Simulation summary

When monoclinic CuAuGa2Te4 in #7 (temperature: 900, bands: hse06, carriers: holes, doping: 19) is calculated with strained cells' stresses (r2SCAN), the longitudinal elastic constant supplied to AMSET is 87 GPa.
When AgAuInGaTe3Se in P1 (temperature: 900, bands: hse06, carriers: holes, doping: 19) is calculated with strained cells' stresses (r2SCAN), the longitudinal elastic constant supplied to AMSET is 54 GPa.